Compound  System  Functional  Remark  Result
N on O's site in amorphous InGaZnO4 of low density (5.53 g/cm³)  at an O site originally bonded to Ga at 1.88 Å, Zn at 1.99 Å, Ga at 2.02 Å, In at 2.31 Å, Fermi level at the conduction band minimum, against ½N2 and ½O2  HSE06 (relaxed in HSE06)  a learned potential made the glass; not checked against measurements, and a related check on crystals missed; one site in one model  ΔE_f (charge +1) 5.10 eV; ΔE_f (charge 0) 4.86 eV; ΔE_f (charge -1) 3.46 eV
fluorine interstitial (F_i) in a-In-Ga-Zn-O with In:Ga:Zn = 1:3:6  fluoride site in the -1 state, F–cation distances 1.95 Å (Ga), 2.21 Å (Zn), 2.33 Å (Zn), E_F at the CB edge, vs. ½F₂  HSE06 (relaxed in HSE06)  a learned potential made the glass; not checked against measurements; one site in one model  ΔE_f (charge -1) -3.49 eV